Q: What does PBE0 give for orthorhombic SrCaTi$_2$O$_6$ (space group Cmcm) (+1% (001) biaxial strain)?
A: The calculated minimum direct band gap is 4.194 eV.

Task: estimate the DFT-LDA result for BN (space group Fmm2) (+3% biaxial strain in the (010) plane).
Answer: lowest zone-center optical phonon frequency (negative if imaginary) 743.7 cm⁻¹